First-principles data

r2SCAN run on CuAu3Ag2Zn8 (space group Pm) (remark: doubtful: the cells may differ in a second way, such as a distortion that only some of them made, so their differences needn't come from the stated change) finished: mixing enthalpy with respect to R-3m Au2AgZn4 and R-3m Cu2AgZn4 = 7.839 meV/atom
HSE06 run on Y2PTe(11-20) (space group P6_3/mmc), 6.1 Å thin film finished: DOS near EF (about ±0.2 eV) = 0.413 states/eV per atom
HSEsol run on Mg2Cd3STe4(100) (space group Imm2), 9.0 Å thin film finished: electron affinity χ = 3.53 eV
TM run on α-PbO2-type GeO2 (space group Pbcn), Au substituting for Ge, 1 in 16 (remark: doubtful: it includes the strain energy of another functional's geometry) finished: ΔE_sub = 6.95 eV
r²SCAN+rVV10 run on pyrite-type PdN2, substitutional Cr impurity at the Pd site (Cr_Pd), 1 in every 16 substituted (remark: doubtful) finished: ΔE_sub = -1.43 eV
MACE-MPA-0 (machine-learned potential) run on Ta4W4Mo3 (space group C2/m) finished: G_Hill = 106.5 GPa, aggregate Young's modulus Y (VRH) = 286.5 GPa, Voigt-Reuss-Hill Poisson ratio ν_VRH = 0.346, aggregate compressional wave velocity VP = 5.341 km/s, polycrystalline shear wave velocity = 2.594 km/s, Debye temperature from elastic wave velocities = 339.7 K
r²SCAN+SOC run on Sc5Bi4Se(110) (space group I4/mmm), 11.7 Å thin film finished: calculated electronic band gap = 0.00 eV
PBEsol+DMFT run on Mn11Si5 (space group Pm-3m), substitutional As impurity at the Si site (As_Si) (site 1 of 3), 1 in every 10 substituted finished: maximum dynamically screened moment of a d shell in the paramagnetic state = 2.434 Bohr magnetons, largest equal-time local magnetic moment of any d shell = 2.848 Bohr magnetons
PBEsol run on CdZnSeTe (space group Cc) finished: calculated widest band gap in the vicinity of the Fermi level = 0.741 eV, calculated E_LUMO − E_HOMO = 0.741 eV
PBEsol run on Sc3RhNi2Sn3 (space group P-62m) finished: mean atomic volume = 17.7 Å^3/atom
optPBE-vdW run on Ca2NiAgC (space group P4/mmm), neutral Ag vacancy, 30-atom cell, from the pure elements (remark: doubtful: it includes the strain energy of another functional's geometry) finished: ΔEf = 0.65 eV
SCAN+rVV10 run on ordered Hf0.5Ti0.5Al2 (space group F-43m), substitutional Zn impurity at the Al site (Zn_Al), 1 in every 32 substituted (remark: doubtful: it includes the strain energy of another functional's geometry) finished: ΔE_sub = -0.33 eV
PBEsol run on CoIn8 (space group P31m), neutral missing In atom (V_In) (next to 9 In), In-rich case, periodic cell with 27 atoms finished: ΔEf = 0.92 eV
PBEsol run on NbZnGa(100) (space group P4/nmm), 9.2 Å thin film finished: surface energy γ = 2.16 J/m2
HSE06 run on SrMoNiP2 (space group I-4m2), neutral Sr vacancy, 25-atom cell finished: DOS near EF (about ±0.4 eV) = 0.392 states/eV per atom
r²SCAN+D3(BJ) run on NbSe2Cl2 (space group P-1), substitutional W impurity at the Nb site (W_Nb), 1 in every 6 substituted finished: length of lattice vector a = 6.261 Å, unit cell dimension b = 6.535 Å, c lattice constant = 7.219 Å, avg. dopant–NN distance (9 neighbors) = 2.599 Å, change in average atomic volume = -1.352 %
PBEsol run on ZrRhCuIn, (110) film, thickness: approx. 9 Å finished: calculated electronic band gap = 0.00 eV
HSE06 run on ScAgGa (space group P31m), neutral H interstitial defect (H_i), calculated in a cell of 27 atoms finished: DOS near EF (about ±0.4 eV) = 0.321 states/eV per atom
r2SCAN run on TiPd3 (space group I4/mmm), neutral Pd vacancy (site 1 of 2), 32-atom cell finished: DOS near EF (about ±0.4 eV) = 0.584 states/eV per atom
MGGAC run on AsSeCl (space group P2_1/m) finished: directional harmonic mean hole mass ⟨1/mh*⟩⁻¹ = 1.142 m_e
r2SCAN run on Hg2SeTe (space group P-4m2), (100) surface, 6.7 Å film finished: surface energy γ = 0.19 J/m2
rVV10 run on Pb3SnSe2Te2 (space group P4mm), substitutional Ag impurity at the Sn site (Ag_Sn), 1 in every 4 substituted finished: ΔE_sub = 0.89 eV
HSE06 run on CoNi7Si2Ge2 (space group Pm), substitutional Ga impurity at the Si site (Ga_Si) (next to 10 Ni), 1 in every 4 substituted finished: ΔE_sub = 0.63 eV
HSE06 run on wurtz-stannite Ag2ZnSiS4 finished: calculated direct band gap = 2.510 eV; vs measured: Ag2ZnSiS4 (Pc): optical gap 3.28 eV
r2SCAN run on SrAgP (space group P6_3/mmc), substitutional Ca impurity at the Sr site (Ca_Sr), 1 in every 18 substituted finished: ΔE_sub = 0.21 eV
PBEsol run on high-pressure orthorhombic FeP4 finished: formation energy per atom = -0.50 eV/atom
BLYP+D3 run on CdInGaGeN4 (space group I-4) finished: directional harmonic mean hole mass ⟨1/mh*⟩⁻¹ = 0.142 m_e, mixing enthalpy with respect to I-42m CdIn2GeN4 and I-42m CdGa2GeN4 = -4.885 meV/atom
GAM run on SrRh2Ga2(010) (space group Fddd), 10.5 Å thin film finished: work function = 3.77 eV
PBEsol run on Hg2Al5In3Sb8Te2 (space group Pm) finished: mean atomic volume = 31.8 Å^3/atom
r²SCAN-L run on Ru3Ir (space group Pmmn) finished: formation energy per atom = -0.05 eV/atom
rVV10 run on Nb2CSe2 (space group P-3m1), neutral Nb interstitial, 35-atom cell finished: DOS near EF (about ±0.4 eV) = 0.458 states/eV per atom
PBEsol run on EuPdP (space group P63/mmc), (11-20) surface, 6.2 Å film finished: mean nearest-neighbor separation = 2.556 Å, z_max − z_min of the slab's atomic positions = 4.224 Å, minimum nearest-neighbour distance = 2.337 Å